First-principles data

| crystal | space group | theory | result |
|---|---|---|---|
| LaRu2B2 | Fddd | PBE | density 7.91 g/cm³; energy above competing phases -67 meV/atom; cohesive energy 6.56 eV/atom; states at Fermi level 0.42 per eV per atom |
| HfO2: the (−111) surface of monoclinic HfO2 with 1 N, 1 O and 2 H added, structure 15a28f | - | PBEsol | energy from the start 0.22 eV |
| FePdSb | P4/nmm | r2SCAN | volume 17 Å³ per atom |
| KPbBiF6 | Imm2, orthorhombic | r2SCAN | formation energy -2.7 eV per atom |
| Ag2BiSbO6 | R3, rhombohedral | r2SCAN | volume 14 Å³ per atom |
| LiCuO2 | I4_1/amd, tetragonal | r2SCAN | volume 9 Å³ per atom |
| SrCaHg2O4 | R-3m | r2SCAN | density 6.58 g/cm³; energy above competing phases 14 meV/atom; cohesive energy 3.89 eV/atom |
| SrRh2B2 | Fddd, orthorhombic | r2SCAN | net magnetic moment 0.0 μB per atom |
| Cs2NaRhI6 | Fm-3m | HSE06 | calculated band gap 1.4 eV |
| Y2CdSe4 | P2/c, monoclinic | r2SCAN | volume 29 Å³ per atom |
| SiMe3(OMe), 350 °C | - | B3LYP-D3(BJ) energies with OrbMol vibrations in transition-state theory and a hole-coating simulation | log10 of the slower surface's coated share -1.91 |
| chalcopyrite BeSiP2 | - | r²SCAN+rVV10 | net magnetic moment 0.0 μB per atom |